DFT results

When a neutral Sb-on-Ga antisite (site 1 of 3) in In3Ga3As5Sb in P3m1 (48-atom cell) is calculated with r2SCAN meta-GGA, the mean outward shift of the defect site's first shell of neighbours is 0.203 Å and the largest shift of a host atom is 0.261 Å.
When neutral V_Li in ordered LiCl0.5Br0.5 in R-3m, no. 166 (28-atom supercell) is calculated with DFT (PBE), the mean outward shift of the defect site's first shell of neighbours is 0.085 Å and the largest shift of a host atom is 0.157 Å.
We ran DFT (PBE) on a neutral Si-on-Ge antisite (site 1 of 3) in Ge3Si3N8 in Cc (28-atom cell) and found that its mean outward shift of the defect site's first shell of neighbours is -0.084 Å and its largest shift of a host atom is 0.098 Å.
When neutral V_Mo (next to 6 S) in ordered MoS1.5Se0.5 in P-3m1, no. 164 (36-atom supercell) is calculated with PBE+D3(BJ), the mean outward shift of the defect site's first shell of neighbours is 0.049 Å and the largest shift of a host atom is 0.082 Å.
We ran DFT (PBE) on a neutral Se vacancy in Bi2O2Se in I4/mmm (25-atom cell) and found that its mean outward shift of the defect site's first shell of neighbours is 0.012 Å and its largest shift of a host atom is 0.048 Å.
We ran r2SCAN meta-GGA on a neutral Ag vacancy (next to 8 Ag and 4 Al) in AlAg in P4/mmm (24-atom cell) and found that its mean outward shift of the defect site's first shell of neighbours is -0.031 Å and its largest shift of a host atom is 0.072 Å.
When neutral V_P in cristobalite-type BO4P (30-atom supercell) is calculated with DFT (PBE), the mean outward shift of the defect site's first shell of neighbours is -0.236 Å and the largest shift of a host atom is 0.867 Å.
When neutral V_Te (site 3 of 3) in BiSb3Se3Te3 in Cm, no. 8 (30-atom supercell) is calculated with r2SCAN+D3(BJ), the mean outward shift of the defect site's first shell of neighbours is -0.119 Å and the largest shift of a host atom is 0.370 Å.
We ran DFT (PBE) on neutral V_Ga (site 2 of 2) in As3Ga2In in P3m1, no. 156 (24-atom supercell) and found that its mean outward shift of the defect site's first shell of neighbours is -0.242 Å and its largest shift of a host atom is 0.473 Å.
When neutral Zr_Hf in HfO8Si2Zr in I-4m2, no. 119 (48-atom supercell) is calculated with DFT (PBEsol), the mean outward shift of the defect site's first shell of neighbours is 0.008 Å and the largest shift of a host atom is 0.010 Å.
When neutral V_Sn in InSnTa6 in Pm-3, no. 200 (32-atom supercell) is calculated with DFT (PBE), the mean outward shift of the defect site's first shell of neighbours is -0.087 Å and the largest shift of a host atom is 0.095 Å.
We ran PBE+D3(BJ) on neutral V_Se (site 4 of 7) in ordered WSe1.75Te0.25 in Pm, no. 6 (24-atom supercell) and found that its mean outward shift of the defect site's first shell of neighbours is -0.078 Å and its largest shift of a host atom is 0.118 Å.